Calculated properties

crystal	symmetry	case	theory	remark	initial-state N 1s binding-energy shift from the perfect crystal (one atom 3.7 Å from the defect's centre) [eV]
beta-Si₃N₄	P6₃/m, hexagonal	aluminum–carbon defect pair (Al_Si–C_N), q = 0, N site (3 × Si, 1.73 Å)	r²SCAN	such values missed their lab check	-0.12